Simulation summary

adsorbed cyclo[CH(SiH2)CHCHCHCH] on the Si-terminated NiSi2(111) surface / rev-vdW-DF2 / adsorbate net charge from Bader charge analysis -0.89 e / ΔWF on adsorption, 1.15 nm² per adsorbate -0.41 eV / maximum harmonic vibrational wavenumber of the adsorbate 3101 cm⁻¹
Hf(OtBu)4 adsorbed on Mo(110), with half a layer of O in threefold hollows (2×1), coverage 0.55 × 10¹⁴ cm⁻², molecular state / r2SCAN+rVV10 (remark: at best metastable, as a reacted form is lower in r2SCAN+rVV10) / Q_Bader(adsorbate), net 0.07 e / adsorption-induced work function change -0.77 eV
NF3/a-SiO2 (dried surface, strained exposed Si, 1.4 free OH nm⁻²), coverage 0.69 × 10¹⁴ cm⁻², molecular state / r2SCAN+rVV10 (remark: one small patch, and a learned potential made the glass; the surface is metastable, as it has a lower form; at best metastable, as a reacted form is lower in r2SCAN+rVV10) / Q_Bader(adsorbate), net -0.02 e / vacuum level shift upon adsorption 0.00 eV
SiCl adsorbed on Si-terminated ZrSi2(021) (axes c < a < b) / rev-vdW-DF2 / adsorbate net charge from Bader charge analysis -0.30 e / ΔWF on adsorption, 0.92 nm² per adsorbate 0.14 eV / maximum harmonic vibrational wavenumber of the adsorbate 501 cm⁻¹
cyclo[CCCH2CHCCHCH2CH](ads) on Ir(111) / rev-vdW-DF2 / adsorbate net charge from Bader charge analysis -0.55 e / ΔWF on adsorption, 1.03 nm² per adsorbate -1.11 eV / maximum harmonic vibrational wavenumber of the adsorbate 2997 cm⁻¹
aniline adsorbed on hydroxylated wurtzite ZnO(0001), with 5.6 bridging OH per nm², coverage 0.92 × 10¹⁴ cm⁻², molecular state / r2SCAN+rVV10 (remark: the slab has an unscreened polarization field; a bond of the surface opens) / Q_Bader(adsorbate), net 0.06 e / vacuum level shift upon adsorption 0.30 eV
Ru(CH3C(O)CHC(CH2)O)(acac)(CO)2 adsorbed on Ru(0001) precovered with 15.7 Si per nm², 1.59 nm² cell, acac: acetylacetonate / rev-vdW-DF2 (remark: an adsorbed state may be short-lived; the search may have missed a lower arrangement of the layer) / adsorbate net charge from Bader charge analysis -3.29 e / work function change upon adsorption, ΔΦ -0.71 eV / maximum harmonic vibrational wavenumber of the adsorbate 3116 cm⁻¹
atomic H adsorbed on Al-terminated Al3Ta(110) / rev-vdW-DF2 / adsorbate net charge from Bader charge analysis -0.85 e / ΔWF on adsorption, 1.4 nm² per adsorbate 0.07 eV / maximum harmonic vibrational wavenumber of the adsorbate 1109 cm⁻¹
GaMe3 adsorbed on bare Ge(100), with buckled dimers (p(2×2)), coverage 0.78 × 10¹⁴ cm⁻², molecular state / r2SCAN+rVV10 (remark: distant slab atoms move, so it may depend on the cell's size; at best metastable, as a reacted form is lower in r2SCAN+rVV10) / Q_Bader(adsorbate), net -0.17 e / vacuum level shift upon adsorption 0.35 eV
NF3 adsorbed on bare monoclinic ZrO2(-111), coverage 0.75 per nm², intact / r2SCAN+rVV10 (remark: at best metastable, as a reacted form is lower in r2SCAN+rVV10) / Q_Bader(adsorbate), net -0.01 e / vacuum level shift upon adsorption -0.17 eV
Co(acac)3 adsorbed on Co/Si-terminated CoSi(100) precovered with 15.4 Si per nm², 1.56 nm² cell, acac: acetylacetonate / rev-vdW-DF2 (remark: the surface itself rearranges; the layer is metastable) / adsorbate net charge from Bader charge analysis -2.96 e / work function change upon adsorption, ΔΦ -1.22 eV / maximum harmonic vibrational wavenumber of the adsorbate 3119 cm⁻¹
CHF3 adsorbed on the clean β-Si3N4(0001) surface, coverage 0.67 × 10¹⁴ cm⁻², molecular state / r2SCAN+rVV10 (remark: the surface is metastable, as it has a lower form; at best metastable, as a reacted form is lower in r2SCAN+rVV10) / Q_Bader(adsorbate), net -0.04 e / vacuum level shift upon adsorption -0.43 eV
Ti(CH3CH(CH3)OH)(CH3CH(CH3)O)(NH2) adsorbed on N/Ti-terminated TiN(100) / rev-vdW-DF2 / adsorbate net charge from Bader charge analysis 0.05 e / ΔWF on adsorption, 1.34 nm² per adsorbate -0.81 eV / maximum harmonic vibrational wavenumber of the adsorbate 3604 cm⁻¹
Ta(NMe2)5 adsorbed on bare bixbyite Y2O3(111), coverage 0.52 per nm², intact / r2SCAN+rVV10 / Q_Bader(adsorbate), net -0.23 e / vacuum level shift upon adsorption -0.16 eV
C2H2 adsorbed on Zn-precovered Rh(111) with 15.9 Zn atoms per nm², surface cell area 1.01 nm² / rev-vdW-DF2 / adsorbate net charge from Bader charge analysis -0.73 e / work function change upon adsorption, ΔΦ -0.21 eV / maximum harmonic vibrational wavenumber of the adsorbate 2961 cm⁻¹
O2(ads) on a-Al2O3, OH site density 7.2 /nm², coverage 0.90 × 10¹⁴ cm⁻², molecular state / r2SCAN+rVV10 (remark: one small patch, and a learned potential made the glass; the surface is metastable, as it has a lower form) / Q_Bader(adsorbate), net -0.03 e / vacuum level shift upon adsorption 0.00 eV / magnitude of the net Hirshfeld spin moment on the adsorbate 1.96 μB
PH3 on the 2×1 reconstructed Si(100) surface terminated by one F per dimer atom, coverage 0.85 × 10¹⁴ cm⁻², molecular state / r2SCAN+rVV10 / Q_Bader(adsorbate), net 0.09 e / vacuum level shift upon adsorption -0.49 eV
adsorbed MoO2(HBr)NBr on β-phase Mo2N(001) with a mixed Mo–N termination / rev-vdW-DF2 / adsorbate net charge from Bader charge analysis -1.80 e / ΔWF on adsorption, 1.08 nm² per adsorbate 0.27 eV / maximum harmonic vibrational wavenumber of the adsorbate 2434 cm⁻¹
SiH2CH3 adsorbate on (021)-oriented C49 TiSi2 terminated by its Si plane (lattice constants a < c < b) / rev-vdW-DF2 / adsorbate net charge from Bader charge analysis -0.04 e / ΔWF on adsorption, 1.36 nm² per adsorbate -0.40 eV / maximum harmonic vibrational wavenumber of the adsorbate 3027 cm⁻¹
CCHCC adsorbed on the Al/Co termination of CoAl(110) / rev-vdW-DF2 / adsorbate net charge from Bader charge analysis -1.69 e / ΔWF on adsorption, 0.91 nm² per adsorbate -0.26 eV / maximum harmonic vibrational wavenumber of the adsorbate 3068 cm⁻¹
NH2 adsorbed at the bare (100) facet of MgO, coverage 0.71 × 10¹⁴ cm⁻², molecular state / r2SCAN+rVV10 / Q_Bader(adsorbate), net -0.16 e / vacuum level shift upon adsorption -0.22 eV / magnitude of the net Hirshfeld spin moment on the adsorbate 0.79 μB
GaMe3 adsorbed on bare cubic TaN(100), distorted, coverage 0.65 × 10¹⁴ cm⁻², molecular state / r2SCAN+rVV10 (remark: the thin slab distorts; the surface is metastable, as it has a lower form) / Q_Bader(adsorbate), net -0.08 e / adsorption-induced work function change -0.18 eV
Hf(NMe2)4 adsorbed on W(110), with half a layer of O in threefold hollows (2×1), coverage 0.88 × 10¹⁴ cm⁻², molecular state / r2SCAN+rVV10 (remark: partly dissociated, with a bond stretched by over 18%; at best metastable, as a reacted form is lower in r2SCAN+rVV10) / Q_Bader(adsorbate), net 0.28 e / adsorption-induced work function change -1.57 eV
CHCCCHCHC adsorbed on the Al/Ir termination of IrAl(110) / rev-vdW-DF2 / adsorbate net charge from Bader charge analysis -1.95 e / ΔWF on adsorption, 1.02 nm² per adsorbate -0.92 eV / maximum harmonic vibrational wavenumber of the adsorbate 3079 cm⁻¹
SiH2Cl on the Si-precovered (16.9 atoms nm⁻²), Si-terminated tetragonal MoSi2(112) surface, surface cell area 1.24 nm² / rev-vdW-DF2 (remark: the surface itself rearranges; the layer rearranges into a lower form than its reference; the layer has a lower arrangement that the search missed) / adsorbate net charge from Bader charge analysis -0.09 e / work function change upon adsorption, ΔΦ -0.15 eV / maximum harmonic vibrational wavenumber of the adsorbate 2156 cm⁻¹
surface-bound Hf(N(CH3)2)(NH) on HfN (100), Hf/N-terminated / rev-vdW-DF2 (remark: the program warned about an electronic state) / adsorbate net charge from Bader charge analysis -0.60 e / ΔWF on adsorption, 1.03 nm² per adsorbate 0.08 eV / maximum harmonic vibrational wavenumber of the adsorbate 3427 cm⁻¹
adsorption system AlH2(N(CH3)3) on cobalt (0001) / rev-vdW-DF2 / adsorbate net charge from Bader charge analysis 0.93 e / ΔWF on adsorption, 0.85 nm² per adsorbate -2.64 eV / maximum harmonic vibrational wavenumber of the adsorbate 3041 cm⁻¹
GeH4 adsorbed on Si0.5Ge0.5(100)-(2×1), with one Cl on each dimer atom, coverage 0.82 per nm², intact / r2SCAN+rVV10 (remark: one random arrangement of the alloy) / Q_Bader(adsorbate), net 0.01 e / vacuum level shift upon adsorption 0.00 eV
adsorbed TiCl2 on the silicon-terminated (210) surface of TiSi (indexed with b < c < a) / rev-vdW-DF2 / adsorbate net charge from Bader charge analysis -0.08 e / ΔWF on adsorption, 0.97 nm² per adsorbate -0.02 eV / maximum harmonic vibrational wavenumber of the adsorbate 380 cm⁻¹
HF adsorbed on a free monolayer of WSe2, coverage 0.66 per nm², intact / r2SCAN+rVV10 / Q_Bader(adsorbate), net -0.04 e / vacuum level shift upon adsorption 0.35 eV
cyclo[CCCHCHCH] adsorbed on Al-terminated θ-CuAl2(001) / rev-vdW-DF2 (remark: the surface itself rearranges) / adsorbate net charge from Bader charge analysis -2.29 e / ΔWF on adsorption, 1.46 nm² per adsorbate -0.08 eV / maximum harmonic vibrational wavenumber of the adsorbate 3115 cm⁻¹
Al(CH3CH(CH2)CH3)I adsorbed on Al-terminated γ-TiAl(110) / rev-vdW-DF2 (remark: some starts fell apart, so it may be short-lived) / adsorbate net charge from Bader charge analysis -0.58 e / ΔWF on adsorption, 1.37 nm² per adsorbate 0.15 eV / maximum harmonic vibrational wavenumber of the adsorbate 2992 cm⁻¹